DFT results

formula, space group, functional, abs(C_Q) for Ni [MHz], highest nuclear quadrupole resonance frequency of nickel [MHz], V_zz(Ti) [×10²¹ V/m²], titanium electric field gradient (EFG) asymmetry parameter, abs(C_Q) for Ti [MHz], highest nuclear quadrupole resonance frequency of titanium [MHz]
SrNi2Ti2O7, Fmm2, r²SCAN+U, 12.0, 5.99, -3.25, 0.51, 19.4, 4.04